Simulation summary

| Formula | Space group | Theory | Remark | Result |
|---|---|---|---|---|
| BiCoPdO6 | P-31c | r2SCAN+U | - | formation energy -0.9 eV per atom |
| Cr3Ir | Pm-3n | DFT (r2SCAN) | - | absorption of a small sphere in water (400 to 700 nm) 8.5 μm²/μm³; absorption of a small sphere in water (700 to 1350 nm) 3.1 μm²/μm³ |
| Mg4MnTa3N8 | R-3m | DFT (r2SCAN) | - | plasma frequency 3.48 eV; rms Fermi velocity 3.99 ×10⁵ m/s; resistivity times mean free path 17.9 ×10⁻¹⁶ Ω m²; lowest plasma frequency 2.60 eV; highest plasma frequency 3.85 eV; resistivity times mean free path along best axis 14.9 ×10⁻¹⁶ Ω m² |
| LaGaBr4 | C2/m | r2SCAN+rVV10 | - | quadrupole coupling size (Ga) 8.02 MHz; highest NQR line (Ga) 4.05 MHz |
| Pt14AgSb | Cmmm | DFT (r2SCAN) | - | electrons per atom (filled shells, Pt 5d) 9.0; band centre from the Fermi level (filled shells, Pt 5d) -3.24 eV; electrons per atom (filled shells, Ag 4d) 9.8; band centre from the Fermi level (filled shells, Ag 4d) -4.90 eV; electrons per atom (filled shells, Sb 5s) 1.6; band centre from the Fermi level (filled shells, Sb 5s) -10.47 eV |
| Fr3VOF5 | I4mm | r2SCAN+U | - | quadrupole coupling size (O) 1.55 MHz; highest NQR line (O) 0.464 MHz |
| Zr2Cu2Sn | Cmmm | DFT (r2SCAN) | - | states at the Fermi level per eV per atom of its element (Zr 4d) 1.28; states at the Fermi level per eV per atom of its element (Cu 3d) 0.19; states at the Fermi level per eV per atom of its element (Sn 5s) 0.030; states at the Fermi level per eV per atom of its element (Sn 5p) 0.28 |
| La5YAl6 | Immm | DFT (r2SCAN) | - | interband ε2 (0.5 eV) 13; interband ε2 (0.75 eV) 26; interband ε2 (1 eV) 41; interband ε2 (1.25 eV) 47; interband ε2 (1.5 eV) 43; interband ε2 (2 eV) 23 |
| Ag2CdGeTe2Se2 | Fmm2 | r2SCAN+rVV10 | - | states at the Fermi level 0.004 per eV per atom |
| Sr2VN3 | Cmce | DFT (r2SCAN) | - | distance to the next valence band 0.00 eV |
| Y2CrZnC | P4/mmm | DFT (r2SCAN) | - | field gradient Vzz (Y) -14.2 ×10²¹ V/m²; field gradient's asymmetry (Y) 0.32; field gradient Vzz (Cr) -15.7 ×10²¹ V/m²; field gradient's asymmetry (Cr) 0.00; quadrupole coupling size (Cr) 56.9 MHz; highest NQR line (Cr) 28.4 MHz |
| Ag4GeO4 | P-1 | r2SCAN shifted to the HSE06 gap | - | theoretical onset above band gap 0.49 eV; onset of direct absorption at 10 per μm 2.62 eV; direct absorption at 589 nm 5.0 per μm; efficiency of an ideal solar cell 0.5 μm thick by direct absorption 22.3 % |
| Zr2BrCl5 | Amm2 | r2SCAN+rVV10 | - | theoretical band gap 0.5 eV |
| NbV2Ga | P4/mmm | DFT (r2SCAN) | - | colour CIELAB (L*) 80; colour CIELAB (a*) -1; colour CIELAB (b*) 7; colour CIELAB (C*) 7 |
| VCu2 | I4/mmm | DFT (r2SCAN) | - | colour CIELAB (L*) 77; colour CIELAB (a*) 2; colour CIELAB (b*) -1; colour CIELAB (C*) 3 |
| Fr4US5 | I4 | r2SCAN + SOC | - | valence spin splitting 0.00 meV; conduction spin splitting 7 meV |
| HfNb11 | Cmmm | DFT (r2SCAN) | - | nearest neighbours (Nb–Nb) 2.81 Å; nearest neighbours (Hf–Nb) 2.93 Å |
| Ca2CoSi2 | C2/m | DFT (r2SCAN) | - | volume 20 Å³ per atom |
| Fr2KAgF6 | Fm-3m | DFT (r2SCAN) | - | Neel temperature 5.4 K; mean field temperature 7.3 K; Curie Weiss temperature -8.8 K; magnon bandwidth 2.1 meV |
| Ag2CuSb | P4/mmm | DFT (r2SCAN) | - | colour CIELAB (L*) 78; colour CIELAB (a*) -2; colour CIELAB (b*) -5; colour CIELAB (C*) 5 |
| Mg6NiAu5 | Cmmm | DFT (r2SCAN) | - | states at Fermi level with spin-orbit coupling 0.32 per eV per atom |
| Ag2CdSiSeS3 | Cm | DFT (r2SCAN) | - | gap slope with pressure 51.6 meV/GPa; theoretical gap slope with log volume -3.03 eV; theoretical least direct gap slope with log volume -2.92 eV; hydrostatic bulk modulus 58.9 GPa |
| AuIn6Sn2 | P-62m | DFT (r2SCAN) | - | reflectance (450 nm) 82 %; reflectance (550 nm) 82 %; reflectance (633 nm) 81 %; reflectance (650 nm) 81 % |
| Y4C | P-3m1 | DFT (r2SCAN) | - | absorption of a small sphere in water (400 to 700 nm) 17 μm²/μm³; absorption of a small sphere in water (700 to 1350 nm) 6.3 μm²/μm³ |
| C13H16O5 | C2 | r2SCAN+rVV10 | - | hole mass (along b) 3.4 m_e; hole mass (along a) 28 m_e |
| ZrPd4Sb | Cmmm | DFT (r2SCAN) | - | theoretical band gap 0.0 eV |
| Sc5Hf5Si6 | Amm2 | DFT (r2SCAN) | - | resistivity times mean free path along worst axis 26.0 ×10⁻¹⁶ Ω m² |
| Cu2CdGeTe2Se2 | C2 | r2SCAN+rVV10 shifted to the HSE06 gap | - | theoretical onset above band gap 0.07 eV; onset of direct absorption at 10 per μm 1.66 eV; direct absorption at 589 nm 32 per μm; efficiency of an ideal solar cell 0.5 μm thick by direct absorption 24.5 % |
| TaV5C6 | C2/m | DFT (r2SCAN) | metallic, and in good metals electrons carry most of the heat | bulk over shear modulus 1.37; longitudinal sound speed 8.93 km/s; transverse sound speed 5.44 km/s; mean sound speed 6.00 km/s; Debye temperature 849 K; minimum lattice thermal conductivity 2.5 W/(m K) |
| Ta4GaC2As | P-6m2 | DFT (r2SCAN) | - | wavelength (dip in reflectance) 520 nm; reflectance (dip in reflectance) 46 % |
| Nb2CrPd9 | P4/mmm | DFT (r2SCAN) | - | electrons per atom (filled shells, Nb 4d) 4.0; band centre from the Fermi level (filled shells, Nb 4d) -3.61 eV; electrons per atom (filled shells, Cr 3d) 4.9; band centre from the Fermi level (filled shells, Cr 3d) -1.44 eV; electrons per atom (filled shells, Pd 4d) 9.2; band centre from the Fermi level (filled shells, Pd 4d) -3.61 eV |
| CsHoSiS4 | P212121 | r2SCAN+rVV10 | - | electrons per atom (filled shells, Cs 5p) 6.0; band centre from the valence band top (filled shells, Cs 5p) -7.36 eV; electrons per atom (filled shells, Ho 5d) 1.7; electrons per atom (filled shells, Si 3p) 2.2; electrons per atom (filled shells, S 3p) 4.8; band centre from the valence band top (filled shells, S 3p) -1.81 eV |